## cluster of 2 titanium atoms on a silanized, (101)-oriented α-cristobalite SiO2 substrate with 2.4 trimethylsilyloxy and 2.4 OH groups per square nanometre
r2SCAN+rVV10 results
remark: this method missed its lab check; reactions weren't searched for, so a lower one may exist
energy of a form that breaks surface bonds, relative to the lowest intact form: -4.58 eV

## Re3/MoS2 monolayer, freestanding, with 1 in 16 top S atoms vacant
r2SCAN+rVV10 results
remark: this method missed its lab check; reactions weren't searched for, so a lower one may exist
energy of a form that breaks surface bonds, relative to the lowest intact form: -1.81 eV